Calculated properties

CoZn13 in C2/m, r2SCAN structure, axes c < b < a / HSE06 + Boltzmann transport with a constant mean free path (remark: not checked against measurements) / orbital magnetoresistance with the field perpendicular to the current (three-axis average, field × mean free path = 100 T nm) 2.6 % / orbital magnetoresistance with the field perpendicular to the current (three-axis average, field × mean free path = 1000 T nm) 50 % / orbital LMR at B × MFP = 100 T nm (mean of three axes) 1.2 % / orbital LMR at B × MFP = 1000 T nm (mean of three axes) 21 %
hexagonal TaZn$_2$ in P6$_3$/mmc, crystal structure from r2SCAN / HSE06 + Boltzmann transport with a constant mean free path (remark: not checked against measurements) / orbital magnetoresistance with the field perpendicular to the current (three-axis average, field × mean free path = 100 T nm) 1.5 % / orbital magnetoresistance with the field perpendicular to the current (three-axis average, field × mean free path = 1000 T nm) 52 % / orbital LMR at B × MFP = 100 T nm (mean of three axes) 0.68 % / orbital LMR at B × MFP = 1000 T nm (mean of three axes) 15 %
orthorhombic ruthenium diboride, after r2SCAN structural relaxation, unit cell with a < c < b / r2SCAN + SOC + Boltzmann transport with a constant mean free path (remark: not checked against measurements) / orbital magnetoresistance with the field perpendicular to the current (three-axis average, field × mean free path = 100 T nm) 0.56 % / orbital magnetoresistance with the field perpendicular to the current (three-axis average, field × mean free path = 1000 T nm) 24 % / orbital LMR at B × MFP = 100 T nm (mean of three axes) 0.12 % / orbital LMR at B × MFP = 1000 T nm (mean of three axes) 4.1 %
tetragonal Nb$_3$Si in I$\bar{4}$, crystal structure from r2SCAN / LAK + Boltzmann transport with a constant mean free path (remark: not checked against measurements) / orbital magnetoresistance with the field perpendicular to the current (three-axis average, field × mean free path = 100 T nm) 4.1 % / orbital magnetoresistance with the field perpendicular to the current (three-axis average, field × mean free path = 1000 T nm) 90 % / orbital LMR at B × MFP = 100 T nm (mean of three axes) 1.6 % / orbital LMR at B × MFP = 1000 T nm (mean of three axes) 28 %
RhIn3 in P42/mnm, r2SCAN structure / LAK + Boltzmann transport with a constant mean free path (remark: not checked against measurements) / orbital magnetoresistance with the field perpendicular to the current (three-axis average, field × mean free path = 100 T nm) 2.6 % / orbital magnetoresistance with the field perpendicular to the current (three-axis average, field × mean free path = 1000 T nm) 83 % / orbital LMR at B × MFP = 100 T nm (mean of three axes) 1.6 % / orbital LMR at B × MFP = 1000 T nm (mean of three axes) 40 %
Ti$_2$GaC MAX phase in P6$_3$/mmc, crystal structure from r2SCAN / r2SCAN + Boltzmann transport with a constant mean free path (remark: not checked against measurements) / orbital magnetoresistance with the field perpendicular to the current (three-axis average, field × mean free path = 100 T nm) 2.1 % / orbital magnetoresistance with the field perpendicular to the current (three-axis average, field × mean free path = 1000 T nm) 60 % / orbital LMR at B × MFP = 100 T nm (mean of three axes) 0.54 % / orbital LMR at B × MFP = 1000 T nm (mean of three axes) 9.6 %
tetragonal TiCu$_2$P in I4$_1$/amd, crystal structure from r2SCAN / PBEsol + Boltzmann transport with a constant mean free path (remark: not checked against measurements) / orbital magnetoresistance with the field perpendicular to the current (three-axis average, field × mean free path = 100 T nm) 4.4 % / orbital magnetoresistance with the field perpendicular to the current (three-axis average, field × mean free path = 1000 T nm) 100 % / orbital LMR at B × MFP = 100 T nm (mean of three axes) 1.3 % / orbital LMR at B × MFP = 1000 T nm (mean of three axes) 21 %
orthorhombic SrIn in Fdd2, r²SCAN meta-GGA geometry, axes labelled b, a, c from longest to shortest / r2SCAN + SOC + Boltzmann transport with a constant mean free path (remark: not checked against measurements; its Fermi surface is small, so slight doping could change this greatly) / orbital magnetoresistance with the field perpendicular to the current (three-axis average, field × mean free path = 100 T nm) 3.8 % / orbital magnetoresistance with the field perpendicular to the current (three-axis average, field × mean free path = 1000 T nm) 140 % / orbital LMR at B × MFP = 100 T nm (mean of three axes) 1.3 % / orbital LMR at B × MFP = 1000 T nm (mean of three axes) 21 %
hexagonal LuAgPb in P$\bar{6}$2m, crystal structure from r2SCAN / r2SCAN + SOC + Boltzmann transport with a constant mean free path (remark: not checked against measurements) / orbital magnetoresistance with the field perpendicular to the current (three-axis average, field × mean free path = 100 T nm) 3.5 % / orbital magnetoresistance with the field perpendicular to the current (three-axis average, field × mean free path = 1000 T nm) 100 % / orbital LMR at B × MFP = 100 T nm (mean of three axes) 1.0 % / orbital LMR at B × MFP = 1000 T nm (mean of three axes) 18 %
orthorhombic Ba$_3$Al$_2$Sn$_2$ in Immm, structure optimized with r2SCAN, axes chosen so that c > b > a / PBEsol + Boltzmann transport with a constant mean free path (remark: not checked against measurements) / orbital magnetoresistance with the field perpendicular to the current (three-axis average, field × mean free path = 100 T nm) 1.1 % / orbital magnetoresistance with the field perpendicular to the current (three-axis average, field × mean free path = 1000 T nm) 44 % / orbital LMR at B × MFP = 100 T nm (mean of three axes) 0.27 % / orbital LMR at B × MFP = 1000 T nm (mean of three axes) 6.3 %
hexagonal Cu$_3$Sn in P6$_3$/mmc, crystal structure from r2SCAN / PBEsol + Boltzmann transport with a constant mean free path (remark: not checked against measurements) / orbital magnetoresistance with the field perpendicular to the current (three-axis average, field × mean free path = 100 T nm) 3.0 % / orbital magnetoresistance with the field perpendicular to the current (three-axis average, field × mean free path = 1000 T nm) 55 % / orbital LMR at B × MFP = 100 T nm (mean of three axes) 1.5 % / orbital LMR at B × MFP = 1000 T nm (mean of three axes) 28 %
tetragonal SrPd$_2$P$_2$ in I4/mmm, crystal structure from r2SCAN / HSE06 + Boltzmann transport with a constant mean free path (remark: not checked against measurements) / orbital magnetoresistance with the field perpendicular to the current (three-axis average, field × mean free path = 100 T nm) 0.26 % / orbital magnetoresistance with the field perpendicular to the current (three-axis average, field × mean free path = 1000 T nm) 13 % / orbital LMR at B × MFP = 100 T nm (mean of three axes) 0.19 % / orbital LMR at B × MFP = 1000 T nm (mean of three axes) 11 %